DFT results

Q: What does DFT-r2SCAN give for CaAg2Si2 (I4/mmm)?
A: The cell volume per atom is 19.1 Å³ per atom.

Q: What does DFT-r2SCAN give for Sc3P2S (Immm)?
A: The B_0 is 104 GPa.

Q: What does DFT-r2SCAN give for TlBiTiSnO6 (F-43m)?
A: The crystallographic density D_x is 8.77 g/cm3 and the cohesion energy is 4.72 eV/atom.

Q: What does Boltzmann equation in r²SCAN+U+rVV10 give for MnV5Cl12 (P-3m1)?
A: The average phonon linewidth-to-frequency ratio at 300 K from the Boltzmann transport equation with r2SCAN+U is 1.00 %.

Q: What does DFT-r2SCAN give for HfTa4C3 (R-3m)?
A: The crystallographic density D_x is 14.46 g/cm3, the ΔE vs. competing phases is 5 meV atom⁻¹, the cohesion energy is 8.42 eV/atom and the D(E_F) is 0.21 per eV per atom.

Q: What does r²SCAN+rVV10 give for Hg4SiSe6 (C222)?
A: The enthalpy of formation is -0.30 eV/atom.

Task: estimate the Meep, on r²SCAN+rVV10 result for AgRh3As2Se6 (P1).
Answer: wire-grid ER (365 nm) 36.4 dB and WGP transmittance T at λ = 365 nm 64 %

Task: estimate the DFT-r2SCAN result for GdReCo(101) surface (Imma).
Answer: surface formation energy 1.64 J/m2

Task: estimate the phonons alone in PBEsol, with the spins held in order, at 300 K result for Co4Ni4Pd (I4/mmm).
Answer: electron mean free path due to electron-phonon scattering at 300 K 66.1 nm and electron-phonon resistivity ρ_e-ph at T = 300 K 2.31 μΩ·cm

Q: What does DFT-r2SCAN give for GaSiCN(20-21) surface (P3m1) (remark: may be polar)?
A: The surface formation energy is 2.98 J/m2.

Task: estimate the DFT-r2SCAN result for ScZr2 (R-3m).
Answer: B_0 77 GPa

Task: estimate the r²SCAN+rVV10 result for Tl2ScInS4 (P-3m1).
Answer: calculated band gap 0.80 eV

Task: estimate the r²SCAN+U result for ZnNi2SeO6 (R-3).
Answer: energetic preference for ferromagnetism over the lowest-lying alternative ordering -3 meV per magnetic atom

Q: What does DFT-r2SCAN give for the (001) surface of CsSnSb (Pnma)?
A: The IP is 3.51 eV.

Q: What does DFT-r2SCAN give for ZrSBr (F-43m)?
A: The maximum local moment m_max is 0.24 μ_B, the J_s is 0.00 T and the energetic preference for ferromagnetism over the lowest-lying alternative ordering is -8 meV per magnetic atom.

Task: estimate the DFT-HSE06 result for CsAgTe (P63/mmc) (carriers: both).
Answer: smallest HSE06-calculated vertical energy difference between the electron band and the next band near the CB edge 0.60 eV, smallest HSE06 direct gap between the first and second conduction bands near the band edge (up to 5 eV) 0.60 eV, m_h* in the lightest direction (HSE06) 0.16 m_0, m_h* in the heaviest direction (HSE06) 3.48 m_0, hole density-of-states effective mass (HSE06) 0.39 m_0 and assured hole density-of-states effective mass (HSE06) 0.39 m_0

Task: estimate the DFT-r2SCAN result for DySc2Ru2Ir (P4/mmm).
Answer: B_0 150 GPa

Q: What does r²SCAN+rVV10 give for RbNbS2 (P63/mmc)?
A: The crystallographic density D_x is 4.83 g/cm3, the ΔE vs. competing phases is 24 meV atom⁻¹ and the cohesion energy is 4.82 eV/atom.

Q: What does DFT-r2SCAN give for Re2RuIr (P-6m2)?
A: The B_0 is 384 GPa.

Q: What does r²SCAN+rVV10 give for ordered ScGe0.5Si0.5 (Amm2)?
A: The enthalpy of formation is -0.90 eV/atom.

Task: estimate the r²SCAN+U result for Cu3O4 (Cmmm).
Answer: enthalpy of formation -0.53 eV/atom

Q: What does DFT-r2SCAN give for MnB4 (Pnnm)?
A: The elastic shear modulus is 263 GPa and the modulus of elasticity is 601 GPa.

Q: What does r²SCAN+U give for β-vanadium pentoxide?
A: The elastic shear modulus is 38 GPa and the modulus of elasticity is 90 GPa.

Task: estimate the r²SCAN, Reuss's bound at 300 K result for LiHf2N3 (Immm).
Answer: bulk modulus in the Reuss approximation at T = 300 K from the r2SCAN meta-GGA 188.8 GPa